r2SCAN predicts that AlZn₂Ni (Pmmn) has a wavelength (dip in reflectance) of 750 nm and a reflectance (dip in reflectance) of 43 %.

r2SCAN+U shifted to the HSE06 gap predicts that Ga₄Mn₂O₉ (C2/c) has a refractive index at long wavelengths of 2.06, an electronic permittivity of 4.25, a refractive index at 589 nm of 2.13, a birefringence at long wavelengths of 0.153, a birefringence at 589 nm of 0.181 and a Abbe number of 19.

HSE06 predicts that K2Se2O7 (C2/c) has a theoretical band gap of 5.35 eV.

HSE06 predicts that GaBe₄Co (F-43m) has a theoretical band gap of 0.11 eV.

r2SCAN+rVV10 gives MnNa₂RbS₄ (I-42m) a mean electron mass of 2.70 m_e.

r2SCAN predicts that Fe₄Mo (I4/m) has a magnetisation of 1.69 T and a spin polarisation at Fermi level of 11 %.

r2SCAN gives MgSc₃C₄ (Immm) a states at the Fermi level of 0.24 per eV per atom.

r2SCAN gives SnIn₂MgO₆ (R3) an electron density of states mass of 0.25 m_e, an effective density of conduction states at 300 K of 3.1e+18 per cm³, a distance to the next conduction band of 3.68 eV, a hole mass of 3.1 m_e, a hole density of states mass of 10 m_e and an effective density of valence states at 300 K of 8.3e+20 per cm³.

r2SCAN+rVV10 gives NaTl2AsCl6 (R-3) a field gradient Vzz (Na) of 0.24 ×10²¹ V/m², a field gradient's asymmetry (Na) of 0.00, a quadrupole coupling size (Na) of 0.606 MHz, a highest NQR line (Na) of 0.303 MHz, a field gradient Vzz (Tl) of 4.42 ×10²¹ V/m² and a field gradient's asymmetry (Tl) of 0.00.

r2SCAN gives Zn₂Au₆Ag (C2/m) a unscreened plasma energy of free electrons of 7.81 eV, a least unscreened plasma energy over polarisations of 7.07 eV, a plasmonic quality −ε1/ε2 at 633 nm of 3.5, a sunlight absorbed by an opaque piece of 19 %, a daylight through a 10 nm film of 50 % and a width of hyperbolic range of 0.00 eV.

r2SCAN predicts that Co₃ErSi₂ (Imma) has a resistivity times mean free path along worst axis of 43.8 ×10⁻¹⁶ Ω m².

r2SCAN gives Ir₂CrMg (P4/mmm) a colour CIELAB (L*) of 82, a colour CIELAB (a*) of -1, a colour CIELAB (b*) of 4 and a colour CIELAB (C*) of 4.

HSE06 gives P4S10 (P-1) a theoretical least direct gap of 3.38 eV and a theoretical band gap with spin-orbit coupling of 3.35 eV.

r2SCAN gives Ga₄ZnIr₅ (P4/mmm) an electrons per atom (filled shells, Ir 5d) of 8.2, a band centre from the Fermi level (filled shells, Ir 5d) of -3.40 eV, an electrons per atom (filled shells, Zn 3d) of 10, a band centre from the Fermi level (filled shells, Zn 3d) of -7.35 eV, an electrons per atom (filled shells, Ga 4s) of 1.0 and a band centre from the Fermi level (filled shells, Ga 4s) of -8.63 eV.

r2SCAN predicts that Ca2MgAg3 (P63/mmc) has a volume of 22.8 Å³/atom.

r2SCAN predicts that Zn₂CuY (Cmcm) has a shear modulus of 33.5 GPa, a Young's modulus of 89.2 GPa, a Poisson ratio of 0.33, a density of 6.82 g/cm³, a hydrostatic bulk modulus of 87.7 GPa and a universal anisotropy index of 1.1.